1. AgCuBr4 (P42/m): r²SCAN+rVV10 volume per atom 31.3 Å^3/atom
2. BaNi₂F₇ (R3̄m): r²SCAN+U volume per atom 13.8 Å^3/atom
3. CsPb₂GaO₆ (C2/m): r²SCAN+rVV10 volume per atom 19.1 Å^3/atom
4. V2Os (I4/mmm): r²SCAN+rVV10 volume per atom 13.2 Å^3/atom